{"formula": "CdS2O3·2H2O", "sg": "P21/c", "xc": "r2SCAN+rVV10", "exfoliation energy per unit area [meV/Å^2]": 30.0, "exfoliation energy [meV/atom]": 50, "exfoliation energy without layer relaxation [meV/Å^2]": 53.1, "ionisation energy of the monolayer [eV]": 6.04}
{"formula": "Ga2CrTe4", "sg": "P-3m1", "xc": "r2SCAN+rVV10", "exfoliation energy per unit area [meV/Å^2]": 18.3, "exfoliation energy [meV/atom]": 39, "monolayer density of states at the Fermi level [per eV per atom]": 0.38, "Φ_monolayer [eV]": 3.81, "monolayer total magnetic moment [μB per formula unit]": 3.85}
{"formula": "Sm2Te5", "sg": "Cmcm", "xc": "r2SCAN+rVV10", "remark": "4f levels left out", "exfoliation energy per unit area [meV/Å^2]": 22.9, "exfoliation energy [meV/atom]": 31, "monolayer density of states at the Fermi level [per eV per atom]": 0.17, "Φ_monolayer [eV]": 4.98, "layer thickness between outermost atomic planes [Å]": 18.33}
{"formula": "PTeSe3", "sg": "P21/c, #14", "xc": "r2SCAN+rVV10", "exfoliation energy per unit area [meV/Å^2]": 17.4, "exfoliation energy [meV/atom]": 93, "ionisation energy of the monolayer [eV]": 5.29}
{"formula": "FeVTe2", "sg": "Pmna", "xc": "r2SCAN+rVV10", "exfoliation energy per unit area [meV/Å^2]": 21.3, "exfoliation energy [meV/atom]": 69, "Φ_monolayer [eV]": 4.64, "monolayer total magnetic moment [μB per formula unit]": 0.99, "layer thickness between outermost atomic planes [Å]": 4.50}
{"formula": "YAlC", "sg": "Cmcm, #63", "xc": "r2SCAN+rVV10", "exfoliation energy per unit area [meV/Å^2]": 221.3, "exfoliation energy [meV/atom]": 632, "monolayer density of states at the Fermi level [per eV per atom]": 0.20, "band overlap energy of an isolated layer [eV]": 0.14, "Φ_monolayer [eV]": 4.57}
{"formula": "TaTe4I", "sg": "P-1, #2", "xc": "r2SCAN+rVV10", "exfoliation energy per unit area [meV/Å^2]": 18.2, "exfoliation energy [meV/atom]": 87, "ionisation energy of the monolayer [eV]": 5.34}
{"formula": "SrBi2Te4", "sg": "R-3m, #166", "xc": "r2SCAN+rVV10", "exfoliation energy per unit area [meV/Å^2]": 18.2, "exfoliation energy [meV/atom]": 45, "ionisation energy of the monolayer [eV]": 5.84}
{"formula": "Ag2As2Se5", "sg": "C2/m, #12", "xc": "r2SCAN+rVV10", "exfoliation energy per unit area [meV/Å^2]": 20.5, "exfoliation energy [meV/atom]": 56, "monolayer density of states at the Fermi level [per eV per atom]": 0.36, "Φ_monolayer [eV]": 5.32, "layer thickness between outermost atomic planes [Å]": 6.65}
{"formula": "TlOCl", "sg": "Pmmn", "xc": "r2SCAN+rVV10", "exfoliation energy per unit area [meV/Å^2]": 13.5, "exfoliation energy [meV/atom]": 35, "ionisation energy of the monolayer [eV]": 7.83}
{"formula": "GdSI", "sg": "Pmmn", "xc": "r2SCAN+rVV10", "exfoliation energy per unit area [meV/Å^2]": 11.6, "exfoliation energy [meV/atom]": 44, "ionisation energy of the monolayer [eV]": 7.00}
{"formula": "Ba2PtAl", "sg": "R3m, #160", "xc": "r2SCAN+rVV10", "exfoliation energy per unit area [meV/Å^2]": 35.4, "exfoliation energy [meV/atom]": 149, "monolayer density of states at the Fermi level [per eV per atom]": 0.93, "Φ_monolayer [eV]": 2.46, "layer thickness between outermost atomic planes [Å]": 4.25}
{"formula": "DySI", "sg": "Pmmn, #59", "xc": "r2SCAN+rVV10", "remark": "4f levels left out", "exfoliation energy per unit area [meV/Å^2]": 11.9, "exfoliation energy [meV/atom]": 44, "ionisation energy of the monolayer [eV]": 6.90, "monolayer electron affinity χ [eV]": 3.75, "layer thickness between outermost atomic planes [Å]": 6.67}
{"formula": "Sr2CoIr", "sg": "R3m", "xc": "r2SCAN+rVV10", "exfoliation energy per unit area [meV/Å^2]": 45.9, "exfoliation energy [meV/atom]": 168, "monolayer density of states at the Fermi level [per eV per atom]": 0.74, "Φ_monolayer [eV]": 2.94, "monolayer total magnetic moment [μB per formula unit]": 2.53}
{"formula": "GaSCl", "sg": "Pmn21, #31", "xc": "r2SCAN+rVV10", "exfoliation energy per unit area [meV/Å^2]": 14.1, "exfoliation energy [meV/atom]": 45, "ionisation energy of the monolayer [eV]": 7.98, "monolayer electron affinity χ [eV]": 4.15, "layer thickness between outermost atomic planes [Å]": 5.43}
{"formula": "SnAsSe4", "sg": "C2/m, #12", "xc": "r2SCAN+rVV10", "exfoliation energy per unit area [meV/Å^2]": 18.7, "exfoliation energy [meV/atom]": 75, "monolayer density of states at the Fermi level [per eV per atom]": 0.36, "Φ_monolayer [eV]": 5.80, "layer thickness between outermost atomic planes [Å]": 3.14}
{"formula": "Ni2FeSe6", "sg": "C2/m", "xc": "r2SCAN+rVV10", "exfoliation energy per unit area [meV/Å^2]": 27.6, "exfoliation energy [meV/atom]": 100, "monolayer density of states at the Fermi level [per eV per atom]": 0.15, "band overlap energy of an isolated layer [eV]": 0.18, "Φ_monolayer [eV]": 5.24}
{"formula": "ZrTi2Se6", "sg": "C2/m, #12", "xc": "r2SCAN+rVV10", "exfoliation energy per unit area [meV/Å^2]": 18.0, "exfoliation energy [meV/atom]": 69, "interlayer binding energy for an energetically more favourable stacking [meV/Å^2]": 20.8, "ionisation energy of the monolayer [eV]": 5.51}
{"formula": "LuPS4", "sg": "P21/c", "xc": "r2SCAN+rVV10", "exfoliation energy per unit area [meV/Å^2]": 15.0, "exfoliation energy [meV/atom]": 50, "ionisation energy of the monolayer [eV]": 6.77, "monolayer electron affinity χ [eV]": 4.10, "layer thickness between outermost atomic planes [Å]": 5.13}
{"formula": "SbTeBr", "sg": "P3m1", "xc": "r2SCAN+rVV10", "exfoliation energy per unit area [meV/Å^2]": 17.7, "exfoliation energy [meV/atom]": 89, "vacuum level difference between the two sides of the monolayer [eV]": 0.98, "layer thickness between outermost atomic planes [Å]": 3.52}
{"formula": "Li2Sn(OH)6·2H2O", "sg": "P21/c, #14", "xc": "r2SCAN+rVV10", "exfoliation energy per unit area [meV/Å^2]": 35.9, "exfoliation energy [meV/atom]": 54, "exfoliation energy without layer relaxation [meV/Å^2]": 46.4}
{"formula": "Ra2SrN2", "sg": "P-3m1, #164", "xc": "r2SCAN+rVV10", "exfoliation energy per unit area [meV/Å^2]": 23.7, "exfoliation energy [meV/atom]": 63, "interlayer binding energy for an energetically more favourable stacking [meV/Å^2]": 23.9}
{"formula": "CaCe2Br6", "sg": "C2/m, #12", "xc": "r2SCAN+rVV10", "exfoliation energy per unit area [meV/Å^2]": 11.2, "exfoliation energy [meV/atom]": 56, "ionisation energy of the monolayer [eV]": 4.26, "monolayer electron affinity χ [eV]": 3.72}
{"formula": "Ba2CuGa", "sg": "R3m, #160", "xc": "r2SCAN+rVV10", "exfoliation energy per unit area [meV/Å^2]": 28.3, "exfoliation energy [meV/atom]": 123, "monolayer density of states at the Fermi level [per eV per atom]": 0.20, "band overlap energy of an isolated layer [eV]": 0.23, "Φ_monolayer [eV]": 2.41}
{"formula": "B2S2O9", "sg": "C2, #5", "xc": "r2SCAN+rVV10", "exfoliation energy per unit area [meV/Å^2]": 14.9, "exfoliation energy [meV/atom]": 18, "ionisation energy of the monolayer [eV]": 9.96, "monolayer electron affinity χ [eV]": 1.97}
{"formula": "Ce2OSBr2", "sg": "Pmc21, #26", "xc": "r2SCAN+rVV10", "exfoliation energy per unit area [meV/Å^2]": 13.8, "exfoliation energy [meV/atom]": 34, "ionisation energy of the monolayer [eV]": 5.13, "monolayer electron affinity χ [eV]": 4.75}
{"formula": "CoTa2Se5", "sg": "Cmcm, #63", "xc": "r2SCAN+rVV10", "exfoliation energy per unit area [meV/Å^2]": 20.7, "exfoliation energy [meV/atom]": 70, "monolayer density of states at the Fermi level [per eV per atom]": 0.23, "band overlap energy of an isolated layer [eV]": 0.38, "Φ_monolayer [eV]": 5.23}
{"formula": "In2HfF6", "sg": "P-3m1, #164", "xc": "r2SCAN+rVV10", "exfoliation energy per unit area [meV/Å^2]": 17.9, "exfoliation energy [meV/atom]": 56, "ionisation energy of the monolayer [eV]": 6.25, "monolayer electron affinity χ [eV]": 1.88}
{"formula": "BiInSn2Se5", "sg": "Cmc21", "xc": "r2SCAN+rVV10", "exfoliation energy per unit area [meV/Å^2]": 44.2, "exfoliation energy [meV/atom]": 134, "exfoliation energy without layer relaxation [meV/Å^2]": 54.5}
{"formula": "Ta2SiTe4", "sg": "P21/c", "xc": "r2SCAN+rVV10", "exfoliation energy per unit area [meV/Å^2]": 20.6, "exfoliation energy [meV/atom]": 73, "ionisation energy of the monolayer [eV]": 4.69}
{"formula": "Bi2O2BrCl", "sg": "P4mm, #99", "xc": "r2SCAN+rVV10", "exfoliation energy per unit area [meV/Å^2]": 22.1, "exfoliation energy [meV/atom]": 56, "vacuum level difference between the two sides of the monolayer [eV]": 0.02}
{"formula": "EuUI6", "sg": "C2/c", "xc": "r2SCAN+rVV10", "exfoliation energy per unit area [meV/Å^2]": 10.6, "exfoliation energy [meV/atom]": 68, "interlayer binding energy for an energetically more favourable stacking [meV/Å^2]": 11.2}